DFT results

| Compound | Symmetry | Case | Functional | Remark | Result |
|---|---|---|---|---|---|
| C15 Laves phase BaPd2 | Fd-3m | (111) surface | DFT-r2SCAN | - | electron work function 2.17 eV |
| SrCaTi2O6 | R3 | - | DFT-HSE06 | - | formation energy from the elements -3.26 eV per atom |
| intermetallic TiTa3Pt8 | Amm2, orthorhombic | - | DFT-r2SCAN | - | magnetization M 0.00 Bohr magnetons per atom |
| Ba2AgAsSe | P63/mmc | - | DFT-HSE06 | - | calculated direct band gap 1.15 eV; calculated band gap in the presence of spin-orbit coupling 1.04 eV; D_calc 5.69 g cm⁻³; energy above the lowest-energy combination of other phases 2 meV atom⁻¹ |
| Pa2ZrN3 (protactinium zirconium nitride) | P-3m1, trigonal | - | DFT-r2SCAN | - | D_calc 11.75 g cm⁻³; energy above the lowest-energy combination of other phases 22 meV atom⁻¹; cohesive energy per atom 7.29 eV per atom; density of states at the Fermi level 0.43 per eV per atom |
| Mg4TeS3 | Pmn2_1, orthorhombic | - | DFT-r2SCAN | - | formation energy from the elements -1.48 eV per atom |
| GaAlS3 (gallium aluminum sulfide) | P-3m1, trigonal | (0001) slab | HSE06, as a correction to r²SCAN+rVV10 | about 2.1 eV less on a face of like energy | IP (HSE06) 7.98 eV; HSE06 electron affinity 5.18 eV |
| Ca2GaPN4 | I-4, tetragonal | - | DFT-HSE06 | - | calculated E_g 5.03 eV |
| Li4CdIn4Se5S4 | P-1 | - | r²SCAN+rVV10 | - | volume 24.5 Å³ per atom |
| Cu2RhSiS4(001) | I-42m, tetragonal | - | DFT-r2SCAN | - | electron work function 5.00 eV |
| Be2Si2C3 | P4_2/nmc, tetragonal | - | DFT-r2SCAN | - | electronic part of the relative permittivity at the r²SCAN level 6.76 |
| InAlS2 (indium aluminum sulfide) | C2/c, monoclinic | (001) slab | DFT-r2SCAN | - | ionization potential (IP) 5.94 eV |